amorphous In-Ga-Zn oxide (In:Ga:Zn = 1:3:2), hydroxyl's O at interstitial H (charge +1) | LAK ΔSCF on r²SCAN geometries (remark: a learned potential made the glass; without the cell's charged background, about 0.2 eV higher per unit of positive charge; some sites include a lasting rearrangement of the glass) | mean core-level binding-energy shift ΔEB of O 1s (6 sites bonded to 1 In and 1 Ga, zero at the O average of the defect-free film): 1.52 eV | O 1s XPS binding-energy shift from the element's average in the defect-free film (mean over the 4 sites with a bonding environment of 1 In, 1 Ga and 1 Zn): 1.72 eV | mean core-level binding-energy shift ΔEB of O 1s (3 sites bonded to 1 In and 1 Zn, zero at the O average of the defect-free film): 0.99 eV | mean core-level binding-energy shift ΔEB of O 1s (5 sites bonded to 1 In and 2 Zn, zero at the O average of the defect-free film): 1.51 eV
wurtzite gallium(III) nitride [P63mc, hexagonal], Fe_Ga–Li_Ga center, charge -2, spin 5/2, about Cs symmetry, nucleus: Ga with 4 N at 1.88 to 1.99 Å, 3.14 Å from the atom with the most spin, mean of 2 alike | DD-PBE0 on HSE06 geometries | e²qQ/h for ⁶⁹Ga: -18.5 MHz | net spin within the atom's Voronoi cell: 0.019 electrons
non-crystalline In2O3, O atom (bonded to 3 In; 2.77 Å from the defect) at interstitial H (charge -1; as a hydroxyl; nearest metals In at 2.5 Å, In at 2.7 Å, In at 2.9 Å, In at 2.9 Å and In at 3.1 Å) | DFT (r2SCAN) (remark: such values missed their lab check; a learned potential made the glass; the structure isn't a minimum in HSE06; it may ionize in a larger cell; metals trap two of the electrons, and in HSE06 such forms are almost never as stable as charge +1) | NQCC C_Q for ¹⁷O: 5.34 MHz | asymmetry parameter η of the electric field gradient tensor: 0.23
an N vacancy near the interface of Si3N4 on the polar faces of GaN, 3.7 Å into the amorphous Si3N4 from interface 2, the N face, (000-1), of GaN against Si3N4, at a site bonded to 3 Si | TASK (remark: one site in one model; includes a wider rearrangement of the stack; not converged with the cell's size; the same calculation in HSE06 missed its lab check) | Hubbard U of the defect level, U_eff, with q = +2 as the middle charge state: -0.16 eV
non-crystalline Ga2O3, Ga atom (with a share of the trapped electrons; neighbours O at 1.94, 1.94, 1.96 and 2.10 Å; nearest metal Ga at 2.40 Å; 1.88 Å from the defect) at an O vacancy holding one H (charge -1; as H on metal; the missing O was bonded to 3 Ga; nearest metals Ga at 1.6 Å, Ga at 1.9 Å, Ga at 2.1 Å, Ga at 3.2 Å and Ga at 3.4 Å) | LAK on r²SCAN geometries (remark: such values missed their lab check; a learned potential made the glass; metals trap two of the electrons) | ⁷¹Ga quadrupole coupling constant (C_Q): 26.8 MHz | asymmetry parameter η of the electric field gradient tensor: 0.35
interstitial carbon near the interface between amorphous Al2O3 and the underlying amorphous InGaZn4O7, 0.1 Å into the amorphous Al2O3 from interface 2, bonded to 2 O + 1 Zn at charge +3, bonded to 1 Ga + 1 O + 1 Zn at charge 0, Fermi level at the VBM of amorphous InGaZn4O7, against graphite | hybrid DFT (HSE06) (remark: one site in one model; includes a wider rearrangement of the stack; the defect moves or rebonds away from this site; not checked against measurements) | E^f (q = +3): -3.90 eV | E^f (q = +2): -3.35 eV
addition MoO2(acac)2(g) + HCHO(g) → Mo(HCOO)(acac)2(OH)(g), acac: acetylacetonate | ωB97X-D3(BJ) | entropy of the transition state of step 1 in the 2-step triplet path relative to the isolated reactants at 298 K and 1 bar: -156.1 J/(mol K) | zero-point energy correction to the transition-state enthalpy of step 1 of 2 relative to separated reactants, triplet pathway: 0.5 kJ mol⁻¹
alpha-germanium, V_Ge–F_i center, at the measured lattice, charge -1, C1 but nearly Cs symmetry, local vibrational mode: the only one, mainly a stretch of Ge-F | DFT (r2SCAN) (remark: the ground state's spin is unsure; another spin is lower in r2SCAN) | fraction of the mode's kinetic energy localized on the defect's F atom: 0.81 | mode KE fraction on one Ge (1.80 Å from defect F): 0.18 | displacement angle θ relative to ⟨111⟩ (defect F): 7 °